We ran r2SCAN+U on CoMgF5 (C2/c) and found that its elastic constant (C44) is -20.6 GPa, its elastic constant (C55) is 64.8 GPa, its elastic constant (C66) is 8.4 GPa, its elastic constant (C15) is 55.1 GPa, its elastic constant (C25) is -25.0 GPa and its elastic constant (C35) is -11.2 GPa.
We ran r2SCAN+rVV10 on C12H24MgO2 (P-1) and found that its elastic constant (C11) is 18.8 GPa, its elastic constant (C12) is 8.1 GPa, its elastic constant (C13) is 11.9 GPa, its elastic constant (C22) is 20.1 GPa, its elastic constant (C23) is 8.8 GPa and its elastic constant (C33) is 22.9 GPa.
We ran DFT (r2SCAN) on RhMnHf2 (P4/mmm) and found that its elastic constant (C11) is 332 GPa, its elastic constant (C12) is 116 GPa, its elastic constant (C13) is 109 GPa, its elastic constant (C33) is 343 GPa, its elastic constant (C44) is 72.9 GPa and its elastic constant (C66) is 73.4 GPa.
We ran r2SCAN+U on PdFeCa2O6 (C2/m) and found that its elastic constant (C44) is 39.9 GPa, its elastic constant (C55) is 54.8 GPa, its elastic constant (C66) is 25.9 GPa, its elastic constant (C15) is -4.2 GPa, its elastic constant (C25) is 3.8 GPa and its elastic constant (C35) is -27.0 GPa.
We ran DFT (r2SCAN) on BiTi6N (R-3m) and found that its elastic constant (C11) is 243 GPa, its elastic constant (C12) is 89.9 GPa, its elastic constant (C13) is 88.3 GPa, its elastic constant (C33) is 202 GPa, its elastic constant (C44) is 71.7 GPa and its elastic constant (C14) is 1.0 GPa.
When Cs2Ca2P6O18·2H2O (P21/c) is calculated with DFT (r2SCAN), the elastic constant (C46) is -0.3 GPa.
We ran DFT (r2SCAN) on Zn2PtMgLa (Imm2) and found that its elastic constant (C44) is 37.6 GPa, its elastic constant (C55) is 34.7 GPa and its elastic constant (C66) is 26.4 GPa.
When Al4CaO7 (Pmn21) is calculated with DFT (r2SCAN) (remark: elastically unstable), the elastic constant (C11) is 120 GPa, the elastic constant (C12) is 23.6 GPa, the elastic constant (C13) is 5.2 GPa, the elastic constant (C22) is 103 GPa, the elastic constant (C23) is 1.4 GPa and the elastic constant (C33) is 99.1 GPa.
We ran r2SCAN+rVV10 on La3SiBr3 (I4132) and found that its elastic constant (C11) is 94.2 GPa, its elastic constant (C12) is 5.9 GPa and its elastic constant (C44) is 10.3 GPa.
We ran DFT (r2SCAN) on In3Rh2Mg4 (C2/m) and found that its elastic constant (C46) is -12.1 GPa.
When Zn5AuAg6 (Immm) is calculated with DFT (r2SCAN), the elastic constant (C44) is 60.9 GPa, the elastic constant (C55) is 25.7 GPa and the elastic constant (C66) is 56.6 GPa.
When La2FePt3Ge4 (P-4m2) is calculated with DFT (r2SCAN), the elastic constant (C11) is 194 GPa, the elastic constant (C12) is 77.2 GPa, the elastic constant (C13) is 108 GPa, the elastic constant (C33) is 166 GPa, the elastic constant (C44) is 52.9 GPa and the elastic constant (C66) is 19.8 GPa.
When Ag2CaSr (Amm2) is calculated with DFT (r2SCAN), the elastic constant (C11) is 55.2 GPa, the elastic constant (C12) is 27.9 GPa, the elastic constant (C13) is 27.5 GPa, the elastic constant (C22) is 43.8 GPa, the elastic constant (C23) is 23.2 GPa and the elastic constant (C33) is 49.4 GPa.
When In4CaSe7 (Pmn21) is calculated with r2SCAN+rVV10, the elastic constant (C44) is 4.9 GPa, the elastic constant (C55) is 10.3 GPa and the elastic constant (C66) is 10.1 GPa.
When C16H14Cl2CuN4S2 (P21/c) is calculated with r2SCAN+rVV10, the elastic constant (C46) is -1.6 GPa.
We ran DFT (r2SCAN) on AlB12C2 (Cm) and found that its elastic constant (C46) is 31.3 GPa.
When CuPdHfSi2 (I-4m2) is calculated with DFT (r2SCAN), the elastic constant (C11) is 226 GPa, the elastic constant (C12) is 135 GPa, the elastic constant (C13) is 136 GPa, the elastic constant (C33) is 279 GPa, the elastic constant (C44) is 84.2 GPa and the elastic constant (C66) is 95.7 GPa.
When Ga4Pd4Ba (I4/m) is calculated with DFT (r2SCAN), the elastic constant (C16) is -10.7 GPa.
When MoVO5 (P4/n) is calculated with r2SCAN+U+rVV10, the elastic constant (C16) is 1.5 GPa.
When Sr2TbRuO6 (P21/c) is calculated with DFT (r2SCAN), the elastic constant (C46) is 5.5 GPa.
When Sn4Mg2Sr (C2/c) is calculated with DFT (r2SCAN), the elastic constant (C44) is 7.1 GPa, the elastic constant (C55) is 10.8 GPa, the elastic constant (C66) is 17.6 GPa, the elastic constant (C15) is 1.6 GPa, the elastic constant (C25) is 5.7 GPa and the elastic constant (C35) is -6.8 GPa.
We ran r2SCAN+U on W3AlO8 (P-1) and found that its elastic constant (C24) is -6.1 GPa, its elastic constant (C25) is -13.9 GPa, its elastic constant (C26) is -28.7 GPa, its elastic constant (C34) is -0.5 GPa, its elastic constant (C35) is -10.0 GPa and its elastic constant (C36) is -26.0 GPa.
When PN2H (P2/c) is calculated with DFT (r2SCAN), the elastic constant (C46) is -31.9 GPa.
When AgAuTe4 (P2/c) is calculated with r2SCAN+rVV10, the elastic constant (C44) is 16.8 GPa, the elastic constant (C55) is 27.1 GPa, the elastic constant (C66) is 29.3 GPa, the elastic constant (C15) is -4.5 GPa, the elastic constant (C25) is -6.6 GPa and the elastic constant (C35) is 9.0 GPa.
We ran DFT (r2SCAN) on Co2Sm3Ge3 (Cmcm) and found that its elastic constant (C44) is 42.1 GPa, its elastic constant (C55) is 61.2 GPa and its elastic constant (C66) is 64.8 GPa.
We ran r2SCAN+rVV10 on C34H44 (P-1) and found that its elastic constant (C45) is 1.8 GPa, its elastic constant (C46) is 1.3 GPa and its elastic constant (C56) is 1.5 GPa.
We ran DFT (r2SCAN) on AlMo6Si (Pm-3) and found that its elastic constant (C11) is 482 GPa, its elastic constant (C12) is 134 GPa and its elastic constant (C44) is 119 GPa.
When In4CdAs4Se (R3m) is calculated with r2SCAN+rVV10, the elastic constant (C11) is 99.2 GPa, the elastic constant (C12) is 41.2 GPa, the elastic constant (C13) is 35.3 GPa, the elastic constant (C33) is 106 GPa, the elastic constant (C44) is 21.5 GPa and the elastic constant (C14) is -8.6 GPa.
We ran DFT (r2SCAN) on ScZr2Ga9 (P4/mmm) and found that its elastic constant (C11) is 151 GPa, its elastic constant (C12) is 70.3 GPa, its elastic constant (C13) is 71.9 GPa, its elastic constant (C33) is 146 GPa, its elastic constant (C44) is 33.5 GPa and its elastic constant (C66) is 38.0 GPa.
We ran r2SCAN+U+rVV10 on Mo2KO2Cl7 (C2/c) and found that its elastic constant (C46) is -1.0 GPa.
We ran DFT (r2SCAN) on TiMo2AlC2 (P63/mmc) and found that its elastic constant (C11) is 410 GPa, its elastic constant (C12) is 158 GPa, its elastic constant (C13) is 143 GPa, its elastic constant (C33) is 390 GPa and its elastic constant (C44) is 160 GPa.
We ran DFT (r2SCAN) on Bi4Pt2Rh (C2/m) and found that its elastic constant (C46) is 12.3 GPa.